Computed values

We ran HSE06+D3 on Y substituting for In (site 1 of 2) in epsilon-InSe (space group P-6m2) (6.25% Y) and found that its lattice constant a is 4.076 Å, its lattice constant c is 16.74 Å, its mean distance from the doped site to its 4 nearest neighbours is 2.808 Å and its change in volume per atom is 0.061 %.
When Pd2NiSn4 intermetallic (space group R-3m, No. 166) is calculated with DFT-r2SCAN, the lattice constant a is 4.210 Å, the lattice constant c is 27.67 Å, the density is 8.755 g/cm³, the mean distance to the nearest neighbour is 2.641 Å and the shortest distance between two atoms is 2.598 Å.
When Mg3In2Sn3 intermetallic (space group P-1, No. 2) is calculated with DFT-PBEsol, the lattice constant a is 4.258 Å, the lattice constant b is 4.592 Å and the lattice constant c is 10.20 Å.
We ran DFT-PBEsol on Mn_Ru in Ru2Ir3Zn intermetallic (space group P4/mmm, No. 123) (12.5% Mn-doped) and found that its lattice constant a is 2.696 Å, its lattice constant c is 11.24 Å, its mean distance from the doped site to its 12 nearest neighbours is 2.659 Å and its change in volume per atom is -0.605 %.
When Nb_Ag in silver zinc tin sulfide Ag2ZnSnS4 (space group I-42m, No. 121) (on 1 of 10 sublattice sites) is calculated with DFT-r2SCAN, the lattice constant a is 5.558 Å, the lattice constant c is 12.04 Å, the mean distance from the doped site to its 4 nearest neighbours is 2.335 Å and the change in volume per atom is 1.491 %.
We ran DFT-r2SCAN on Sb_Al in C54 RuAl2 (on 1 of 16 sublattice sites) and found that its lattice constant a is 4.734 Å, its lattice constant b is 8.068 Å, its lattice constant c is 8.878 Å, its mean distance from the doped site to its 10 nearest neighbours is 2.727 Å and its change in volume per atom is 2.798 %.
When Co_Si (site 2 of 2) in pseudowollastonite-type SrSiO3 (on 1 of 6 sublattice sites) is calculated with DFT-r2SCAN, the lattice constant a is 12.35 Å, the lattice constant b is 7.195 Å, the lattice constant c is 10.90 Å, the mean distance from the doped site to its 4 nearest neighbours is 1.777 Å and the change in volume per atom is 0.639 %.
We ran DFT-HSE06 on the rubidium copper bromide RbCu2Br3 (space group Cmcm, No. 63) and found that its lattice constant a is 10.11 Å, its lattice constant b is 13.18 Å and its lattice constant c is 5.405 Å.
We ran DFT-r2SCAN on Co5NiCu4 intermetallic (space group P3m1, No. 156) and found that its lattice constant a is 2.481 Å and its lattice constant c is 20.76 Å.
We ran DFT-PBEsol on N_O in nickel oxide Ni3O4 (space group I41/amd, No. 141) (on 1 of 16 sublattice sites) (remark: doubtful) and found that its lattice constant a is 5.669 Å, its lattice constant c is 8.018 Å, its mean distance from the doped site to its 4 nearest neighbours is 1.860 Å and its change in volume per atom is -0.412 %.
When Hg2SSe (space group I-42d, No. 122) is calculated with DFT-r2SCAN, the lattice constant a is 6.057 Å and the lattice constant c is 12.09 Å.
When BiSF (space group Pnma) is calculated with r2SCAN+D3(BJ), the lattice constant a is 6.697 Å, the lattice constant b is 3.915 Å and the lattice constant c is 8.567 Å.
When Fe_Ti in vanadium titanium oxide V2Ti2O7 (space group C2/m, No. 12) (on 1 of 6 sublattice sites) is calculated with DFT-r2SCAN, the lattice constant a is 6.152 Å, the lattice constant b is 8.541 Å, the lattice constant c is 5.099 Å, the mean distance from the doped site to its 5 nearest neighbours is 1.931 Å and the change in volume per atom is 0.013 %.
When Y_Zr (next to 2 S and 4 Se) in HfZr3S3Se5 (space group Cm, No. 8) (on 1 of 6 sublattice sites) is calculated with r2SCAN+D3(BJ), the lattice constant a is 24.96 Å, the lattice constant b is 3.755 Å, the lattice constant c is 6.520 Å, the mean distance from the doped site to its 6 nearest neighbours is 2.754 Å and the change in volume per atom is 0.617 %.
When Y2Pd2Ga3 intermetallic (space group C2/m, No. 12) is calculated with DFT-r2SCAN, the lattice constant a is 10.01 Å, the lattice constant b is 4.361 Å and the lattice constant c is 6.619 Å.
When Ge_Cu in stannite Cu2ZnSiTe4 (on 1 of 10 sublattice sites) is calculated with DFT-r2SCAN, the lattice constant a is 6.030 Å, the lattice constant c is 12.03 Å, the mean distance from the doped site to its 4 nearest neighbours is 2.860 Å and the change in volume per atom is 2.870 %.
When Ag_Cu in Ti3Co2Cu3 intermetallic (space group P-62m, No. 189) (on 1 of 9 sublattice sites) is calculated with DFT-r2SCAN, the lattice constant a is 6.586 Å, the lattice constant c is 2.852 Å, the mean distance from the doped site to its 12 nearest neighbours is 2.780 Å and the change in volume per atom is 1.478 %.
We ran DFT-r2SCAN on Zr_Ta in thallium copper tantalum sulfide TlCu2TaS4 (space group Pm, No. 6) (on 1 of 4 sublattice sites) and found that its lattice constant a is 5.560 Å, its lattice constant b is 7.330 Å, its lattice constant c is 9.640 Å, its mean distance from the doped site to its 4 nearest neighbours is 2.413 Å and its change in volume per atom is 0.454 %.
When Pb_Ta (site 2 of 5) in Ta11Nb intermetallic (space group Cmmm, No. 65) (9.09% Pb-doped) is calculated with DFT-r2SCAN, the lattice constant a is 4.735 Å, the lattice constant b is 14.06 Å, the lattice constant c is 6.668 Å, the mean distance from the doped site to its 8 nearest neighbours is 2.980 Å and the change in volume per atom is 2.512 %.
When O_S in Ag2In2SSe3 (space group C2, No. 5) (on 1 of 4 sublattice sites) is calculated with DFT-r2SCAN, the lattice constant a is 12.91 Å, the lattice constant b is 6.127 Å, the lattice constant c is 5.973 Å, the mean distance from the doped site to its 4 nearest neighbours is 2.234 Å and the change in volume per atom is -2.964 %.
When Pt3Ag5 intermetallic (space group P4/mmm, No. 123) is calculated with DFT-r2SCAN, the lattice constant a is 2.822 Å and the lattice constant c is 16.48 Å.
We ran DFT-r2SCAN on Se_Te in Cs2TeOF4 (space group Cmcm, No. 63) (on 1 of 4 sublattice sites) and found that its lattice constant a is 6.633 Å, its lattice constant b is 14.46 Å, its lattice constant c is 7.221 Å, its mean distance from the doped site to its nearest neighbour is 1.611 Å and its change in volume per atom is -1.144 %.
When Bi_Te (next to 4 Hg) in mercury zinc telluride Hg2ZnTe3 (space group I-4m2, No. 119) (on 1 of 15 sublattice sites) is calculated with DFT-r2SCAN, the lattice constant a is 4.522 Å, the lattice constant c is 19.46 Å, the mean distance from the doped site to its 4 nearest neighbours is 2.802 Å and the change in volume per atom is 0.415 %.
We ran DFT-r2SCAN on As_Se in Zn2OSe (space group I-42d, No. 122) (on 1 of 8 sublattice sites) and found that its lattice constant a is 5.120 Å, its lattice constant c is 10.07 Å, its mean distance from the doped site to its 4 nearest neighbours is 2.414 Å and its change in volume per atom is 0.091 %.
We ran DFT-r2SCAN on vanadium replacing niobium in NbFeNi2 intermetallic (space group I4/mmm, No. 139) (on 1 of 9 sublattice sites) (remark: doubtful) and found that its lattice constant a is 3.638 Å, its lattice constant c is 7.451 Å, its mean distance from the doped site to its 12 nearest neighbours is 2.551 Å and its change in volume per atom is -0.905 %.
We ran DFT-r2SCAN on Ca2Ir2Al3 (space group C2/m) and found that its lattice constant a is 10.77 Å, its lattice constant b is 4.029 Å and its lattice constant c is 7.255 Å.
When Mg_Ga (next to 3 As and 1 P) in In2Ga2PAs3 (space group Pm, No. 6) (25% Mg-doped) is calculated with DFT-r2SCAN, the lattice constant a is 5.894 Å, the lattice constant b is 4.105 Å, the lattice constant c is 8.347 Å, the mean distance from the doped site to its 4 nearest neighbours is 2.563 Å and the change in volume per atom is 1.923 %.
When Ta_Nb in YNb2Pd9 intermetallic (space group P4/mmm, No. 123) (on 1 of 8 sublattice sites) is calculated with DFT-r2SCAN, the lattice constant a is 3.984 Å, the lattice constant c is 12.02 Å, the mean distance from the doped site to its 12 nearest neighbours is 2.778 Å and the change in volume per atom is -0.028 %.
We ran DFT-r2SCAN on Te_Cd in rock-salt CdO (12.5% Te-doped) and found that its lattice constant a is 4.819 Å, its mean distance from the doped site to its 6 nearest neighbours is 2.260 Å and its change in volume per atom is 6.052 %.
We ran DFT-HSE06 on BaAl2S2Se2 (space group Cccm) and found that its lattice constant a is 6.084 Å, its lattice constant b is 11.31 Å and its lattice constant c is 11.24 Å.
When Bi substituting for Nb in NbIr (space group P4/mmm) (1 in 16) is calculated with DFT-r2SCAN, the lattice constant a is 2.870 Å, the lattice constant c is 3.889 Å, the mean distance from the doped site to its 12 nearest neighbours is 2.902 Å and the change in volume per atom is 1.140 %.
When Ge_Sn in TaSn2 intermetallic (space group P3212, No. 153) (on 1 of 18 sublattice sites) is calculated with DFT-r2SCAN, the lattice constant a is 5.352 Å, the lattice constant c is 7.376 Å, the mean distance from the doped site to its 10 nearest neighbours is 2.955 Å and the change in volume per atom is -1.110 %.